Simulation summary

V6PtCd in Pm-3 was studied in PBEsol, where its lowest Γ-point phonon frequency excluding acoustic modes (imaginary reported as negative) equals 107.8 cm⁻¹.